a regular Si-Si bond near the interface of SiO2 on Si(001), 1.6 Å into the Si from interface 2, at a site bonded to 1 O + 3 Si by HISS (remark: one site in one model; shallow levels aren't counted) -> equilibrium charge state for any Fermi level position in the Si gap 0.00 e
an O vacancy near the interface of Si4O5N2 on Si(001), 1.5 Å into the amorphous Si4O5N2 from interface 1, at a site bonded to 2 Si by HISS (remark: one site in one model; shallow levels aren't counted) -> equilibrium charge state for any Fermi level position in the Si gap 0.00 e